DFT results

Formula; Space group; Functional; Result
In3Bi; I4/mmm; r2SCAN+rVV10; energy of formation 0.04 eV per atom
Zr2Sc; Cmcm, orthorhombic; r²SCAN; resistivity times mean free path along worst axis 26.8 ×10⁻¹⁶ Ω m²
Zn2PtO4; Imma; r²SCAN; bulk modulus 171 GPa
As4Te3; R-3m, rhombohedral; r2SCAN+rVV10; "colour CIELAB (L*) 91; colour CIELAB (a*) -1; colour CIELAB (b*) -1; colour CIELAB (C*) 2"
Na3PdIn3O8; R-3m; r²SCAN; calculated band gap 2.08 eV
Zn2Ni5V; I4/mmm, tetragonal; r²SCAN; "reflectance (450 nm) 68 %; reflectance (550 nm) 70 %; reflectance (633 nm) 68 %; reflectance (650 nm) 68 %"
AlAsSe4; C2/c, monoclinic; r2SCAN+rVV10 shifted to the HSE06 gap; "refractive index at 589 nm (at 42° from a) 2.64; refractive index at 589 nm (at 18° from c) 3.02; refractive index at 589 nm (along b) 3.03"
ZrTiPdCu; P4mm; r²SCAN; "interband ε2 (0.5 eV) 15; interband ε2 (0.75 eV) 37; interband ε2 (1 eV) 49; interband ε2 (1.25 eV) 43; interband ε2 (1.5 eV) 29; interband ε2 (2 eV) 27"
Mg3Rh2PdIn3; P-62m; r²SCAN; "interband ε2 (0.5 eV) 80; interband ε2 (0.75 eV) 51; interband ε2 (1 eV) 31; interband ε2 (1.25 eV) 20; interband ε2 (1.5 eV) 16; interband ε2 (2 eV) 14"
LaNiCuGe2; P4/nmm; r²SCAN; "mean Bader charge (La) 1.54 e; mean Bader charge (Ni) -0.48 e; mean Bader charge (Cu) -0.19 e; mean Bader charge (Ge) -0.43 e"
SnZnBa; P-6m2, hexagonal; r²SCAN; "electrons per atom (filled shells, Sn 5p) 4.2; band centre from the Fermi level (filled shells, Sn 5p) -1.76 eV"
KOs2O6; Fd-3m; r²SCAN; states at the Fermi level 0.25 per eV per atom